At the G0W0 from r2SCAN level, ZnInOF3 (space group Amm2) shows a theoretical band gap by G0W0, as the ionisation rates use it of 4.94 eV, a holes' onset of fast impact ionisation by G0W0 of 11.9 eV and a lifetime of electrons 15 eV above the conduction bottom by G0W0 of 6.74 fs.